Simulation summary

Calculations on the titanium zirconium nitride Ti3ZrN2 (Amm2, No. 38) (under 15 GPa pressure) with r²SCAN yield a lattice constant a of 3.039 Å, a b lattice parameter of 6.848 Å, a c-axis length of 7.181 Å, a density of 5.841 g/cm³, an average nearest-neighbour interatomic distance of 2.063 Å and a mean distance between the titanium site and the 3 closest atoms of 2.047 Å.

Calculations on the tantalum niobium carbide Ta2Nb5C7 (C2/m, No. 12) (C2/m site ordering, fraction of unlike pairs = 33%) with PBEsol yield a calculated Eg of 0.0 eV.

With PBE, we obtain for AgCd2CCl (Imma, No. 74) (Cm configuration) a relative energy E_rel (reference: P4mm ordering) of -6.087 meV per atom.

Calculations on Pb3HfZrTiO9 (P3m1) (+2% biaxial strain in the (0001) plane, other dimensions held) with PBEsol yield a directionally averaged hole effective mass (harmonic mean) of 0.765 mₑ, an energy relative to the unstrained structure of 10.85 meV per atom and an average of the two in-plane principal stresses (tension taken as positive) of 6.502 GPa.

With MACE-MPA-0+D3(BJ) (machine-learned potential), we obtain for Y4As2O3 (P-6m2, No. 187) a cell volume per atom of 19 Å³/atom.

With PBE, we obtain for NaAgAl2S4 (C2/m) (at 1 GPa) a cell volume per atom of 18 Å³/atom.

Calculations on SiGe (P3m1, No. 156) with LDA yield a single-crystal elastic constant C33 of 194.0 GPa, a single-crystal elastic constant C44 of 43.46 GPa, a VRH Poisson's ratio of 0.243, an empirically predicted hardness HV of 8.032 GPa, an isotropic aggregate VP of 6.256 km/s and a transverse wave speed cT in a polycrystalline solid of 3.647 km/s.

Calculations on the indium gallium telluride In5Ga3Te8 (C2, No. 5) with PBE (remark: doubtful: the gap is so narrow that the bands may be crossed or inverted) yield a calculated Eg of 0.1 eV.

Calculations on AlSb (F-43m) (-1.6% uniaxial strain along [110]) with PET-MAD-S 1.6 (machine-learned potential) yield an energy relative to the unstrained structure of 1.675 meV per atom and a uniaxial stress (tension positive) of -1.146 GPa.

With LDA, we obtain for WMoN2 (Pmm2) (+4.5% shear strain between [001] and [100]) a DOS within ~0.2 eV of EF of 0.520 states/eV per atom.

With PBEsol, we obtain for the indium gold oxide InAuO (Cmme, No. 67) a cell volume per atom of 20 Å³/atom.

With PBE, we obtain for the vanadium iron phosphide VFeP (Pnma, No. 62) a cell volume per atom of 11 Å³/atom.